Calculated properties

Cu5Au5Zn2 in C2/m by r²SCAN → real part of the dielectric function at 633 nm -13, imaginary part of the dielectric constant at a wavelength of 633 nm 6.1
MgAgAsO$_{4}$ in I$\bar{4}$ by r²SCAN → V$_{zz}$(Ag) 6.40 ×10²¹ V/m², asymmetry parameter η of the Ag EFG tensor 0.00, V$_{zz}$(Mg) 0.75 ×10²¹ V/m², asymmetry parameter η of the Mg EFG tensor 0.00, size of the Mg NMR quadrupolar coupling C$_{Q}$ 3.62 MHz, maximum magnesium nuclear quadrupole resonance (NQR) frequency 1.09 MHz
InCu$_{3}$Sc$_{4}$ in R$\bar{3}$m by r²SCAN → shear modulus of elasticity 38.0 GPa, Young's modulus 99.7 GPa, Poisson ratio (ν) 0.31, ρ$_{calc}$ 5.49 g/cm^3, bulk modulus (K) 88.7 GPa, universal elastic anisotropy index 0.76
Cs3KMg2Cl8 in P-3m1 by r²SCAN+rVV10 → mean Bader charge on cesium atoms 0.89 e, mean Bader charge on potassium atoms 0.84 e, mean Bader charge on magnesium atoms 1.72 e, mean Bader charge on chlorine atoms -0.87 e
SnK$_{2}$S$_{6}$O$_{21}$ in P$\bar{3}$ by r²SCAN → m$_{h}$* (ab plane) 46 m_0
MnKP$_{2}$Se$_{7}$ in P1 by r²SCAN+rVV10 → μ_0M_s 0.16 T, spin polarisation P(E$_{F}$) 100 %
BiTe$_{2}$Br$_{4}$ in P$\bar{1}$ by r²SCAN+rVV10 → shear modulus of elasticity 5.2 GPa, Young's modulus 14.1 GPa, Poisson ratio (ν) 0.36, ρ$_{calc}$ 5.29 g/cm^3, bulk modulus (K) 16.8 GPa, universal elastic anisotropy index 1.3
Nd$_{6}$Si$_{4}$S$_{17}$ in P$\bar{1}$ by r²SCAN → volume 23.4 Å^3/atom
U$_{3}$LiK$_{3}$S$_{8}$ in R$\bar{3}$m by r²SCAN+rVV10 → valence-band effective DOS at 300 K 5.7e+20 per cm³, E(VB) − E(VB−1) in the spin channel of the valence-band maximum 0.00 eV, energy offset to the valence-band maximum of the other spin channel 1.39 eV
PdY$_{3}$Ge$_{2}$ in Pnma by r²SCAN → mean Bader charge on yttrium atoms 1.60 e, mean Bader charge on palladium atoms -1.34 e, mean Bader charge on germanium atoms -1.74 e
ZnNiCa$_{2}$ in R3m by r²SCAN+rVV10 → resistivity × MFP, worst axis 15.9 ×10⁻¹⁶ Ω m²
TiRu$_{2}$Si in P4/mmm by r²SCAN → V$_{zz}$(Ru) -3.48 ×10²¹ V/m², asymmetry parameter η of the Ru EFG tensor 0.54, size of the Ru NMR quadrupolar coupling C$_{Q}$ 38.7 MHz, maximum ruthenium nuclear quadrupole resonance (NQR) frequency 11.1 MHz, V$_{zz}$(Ti) -2.15 ×10²¹ V/m², asymmetry parameter η of the Ti EFG tensor 0.00